DFT results

Q: What does DFT-PBEsol give for the band of the O-H stretch of hydrogen-bonded OH bonded to Si (2 modes per cell) at the reacting site before the step Hf-O-H* + GaMe3 → Hf-O-GaMe2* + CH4 (earlier: HfCl4 binds at O-H and loses Cl as HCl, then H2O replaces the grafted group's Cl with OH, releasing HCl (three times)) on alpha-cristobalite SiO2 (101) surface carrying 4.9 × 10¹⁴ single silanols/cm² (cell covering 1.6 square nanometres)?
A: The avg. bond length (stretching bonds) is 1.004 Å.

Task: estimate the r2SCAN+rVV10 result for the band of the Si-H stretch of SiH bonded to two Si and Sn (one mode per cell) at the reacting site before the step H* + H* → H2(g) (at the two atoms of one dimer (Si-H and Sn-H)) on (001)-oriented silicon (2×1 surface, bare apart from the active site) (cell covering 2.4 square nanometres).
Answer: avg. bond length (stretching bonds) 1.491 Å and Cartesian spring constant between the bonded atoms along the internuclear axis 16.3 eV/Å²

Q: What does rev-vdW-DF2 give for the band of the Hf-O stretch of OH bonded to two Hf (one mode per cell) at the reacting site after the step O-MoF5* + H2O → O-MoF4(OH)* + HF (earlier: MoF6 binds at O-H and loses F as HF) on hydroxylated m-HfO2(-111) surface (OH coverage: 2.3 nm⁻² terminal, 2.3 nm⁻² bridging) (cell covering 1.3 square nanometres) (remark: other bonds also changed, which the equation doesn't show; the product may have lower forms)?
A: The avg. bond length (stretching bonds) is 2.110 Å.

Q: What does rev-vdW-DF2 give for the band of the C-H stretch of CH3 bonded to N (one mode per cell) at the reacting site after the step N-Hf(NH2)(NEtMe)2* + NH3 → N-Hf(NH2)2(NEtMe)* + HNEtMe (earlier: Hf(NEtMe)4 binds at N-H and loses NEtMe as HNEtMe, then NH3 replaces the grafted group's NEtMe with NH2, releasing HNEtMe) on (0001)-oriented β-Si3N4 with 6.0 NH2 and 6.0 NH surface species per nm² (cell covering 1.5 square nanometres) (remark: the product may have lower forms)?
A: The avg. bond length (stretching bonds) is 1.112 Å.

Task: estimate the r2SCAN+rVV10 result for the band of the Ga-O stretch of O bonded to Ga and Si (mixed with the antisymmetric Si-O stretch of O bonded to Ga and Si; the higher in wavenumber of 2 such; one mode per cell) at the reacting site after the step O-H* + O-SiMe2(NMe2)* → (O)2SiMe2* + HNMe2 (earlier: SiMe2(NMe2)2 binds at O-H and loses NMe2 as HNMe2) on amorphous InGaZnO4 with 6.9 OH/nm² (cell covering 1.2 square nanometres) (remark: one small patch, and a learned potential made the glass; the product may have lower forms).
Answer: avg. bond length (stretching bonds) 1.791 Å, Cartesian spring constant between the bonded atoms along the internuclear axis 18.3 eV/Å² and contribution of the assigned motion to the band 63 %